MACE-MPA-0 (machine-learned potential) predicts that corundum-type Mg4Ta2O9 (+1.5% biaxial strain in the (0001) plane, other dimensions held) has an energy difference ΔE with respect to the unstrained lattice of 5.553 meV/atom and a mean in-plane stress σ_∥ (positive = tensile) of 5.141 GPa. DFT-r2SCAN gives ordered GaP0.6As0.4 (C2) (+3.38% shear strain between [010] and [001]) an energy difference ΔE with respect to the unstrained lattice of 5.180 meV/atom and a shearing stress of 2.304 GPa. MACE-MPA-0 (machine-learned potential) gives Fe2CoCuB4 (Imm2) (-1.6% uniaxial strain along [100]) an energy difference ΔE with respect to the unstrained lattice of 1.330 meV/atom and a uniaxial tensile stress (negative in compression) of -3.381 GPa. PET-OMat-S (machine-learned potential) predicts that Ba2Li6In (P-3m1) (+3% uniaxial strain along [0001], other dimensions held) has an energy difference ΔE with respect to the unstrained lattice of 2.068 meV/atom and a uniaxial tensile stress (negative in compression) of 0.706 GPa.